Simulation summary

DFT-PBEsol run on CuNiSb (F-43m) finished: D(E) averaged from about 0.2 eV below to about 0.2 eV above EF = 0.484 states/eV per atom, average Fermi velocity = 8.224 10⁵ m/s, Drude ħω_p (rms average over x, y and z) = 7.358 eV, product of resistivity and electron mean free path, averaged over directions = 7.459 10⁻¹⁶ Ω m²
DFT-PBEsol run on Sn4Ge7C (P3m1) finished: ΔEf = 0.37 eV atom⁻¹